Calculated properties

Compound & Space group & Theory & Remark & Result \\
\hline
hexagonal silicon carbide & P6₃ & DFT-r2SCAN & - & energy above the convex hull of competing phases 38 meV atom⁻¹ \\
AgMo2O7 & P21 & r2SCAN+U & - & energy above the convex hull of competing phases 54 meV atom⁻¹ \\
Li6Mg5Ni14Cu4Bi16 & R-3m & r2SCAN+rVV10 & - & energy above the convex hull of competing phases 91 meV atom⁻¹; electronic density of states at the Fermi level N(E_F) 0.38 per eV per atom \\
rhombohedral WB₆O₁₂ & R3̄ & DFT-r2SCAN & - & energy above the convex hull of competing phases 51 meV atom⁻¹ \\
Li2C2 & Cmce & DFT-r2SCAN & - & energy above the convex hull of competing phases 19 meV atom⁻¹ \\
tetragonal Pt-Cu-Zn-Al compound Pt₄Cu₂ZnAl & P4/mmm & DFT-r2SCAN & - & energy above the convex hull of competing phases -10 meV atom⁻¹; energy of cohesion 5.05 eV per atom; electronic density of states at the Fermi level N(E_F) 0.29 per eV per atom \\
orthorhombic RbNbTeO₆ & Ima2 & DFT-r2SCAN & - & energy above the convex hull of competing phases -97 meV atom⁻¹ \\
monoclinic cadmium ruthenium chloride (Cd₂RuCl₆) & C2/m & r2SCAN+rVV10 & - & energy above the convex hull of competing phases 43 meV atom⁻¹; energy of cohesion 3.04 eV per atom \\
orthorhombic Sc-Cu-Al compound ScCu₁₄Al & Pmm2 & DFT-r2SCAN & - & energy above the convex hull of competing phases 36 meV atom⁻¹; electronic density of states at the Fermi level N(E_F) 0.30 per eV per atom \\
hexagonal Th-Pd-Be compound ThPd₃Be₂ & P6/mmm & DFT-r2SCAN & with spin-orbit coupling & energy above the convex hull of competing phases 33 meV atom⁻¹ \\
trigonal nickel indium antimonide (Ni₃In₂Sb) & P3m1 & DFT-r2SCAN & - & energy above the convex hull of competing phases 53 meV atom⁻¹; electronic density of states at the Fermi level N(E_F) 0.44 per eV per atom \\
trigonal LiTa₆Nb₁₂C₁₅S₆ & P3̄1m & DFT-r2SCAN & - & energy above the convex hull of competing phases 12 meV atom⁻¹; electronic density of states at the Fermi level N(E_F) 0.12 per eV per atom \\